DFT results

At the HSE06 level, electrons trapped by the film itself in a-HfSiO4 (arithmetic mean over sites) (remark: this method missed its lab check; a learned potential made the glass) shows a vertical transition level (-1 → 0) relative to the valence band maximum of 3.88 eV, a vertical defect level below Ec, charge state -1 to 0 of 2.06 eV, a vertical transition level (-2 → -1) relative to the valence band maximum of 2.90 eV and a vertical defect level below Ec, charge state -2 to -1 of 3.04 eV.

At the r2SCAN+rVV10 level, a-Si-Te-O (cation ratio Si:Te = 50:50) (remark: a learned potential made the glass) shows a mean Born effective charge of oxygen of -1.92 e, a mean Born effective charge of silicon of 3.57 e and a mean Born effective charge of tellurium of 4.07 e.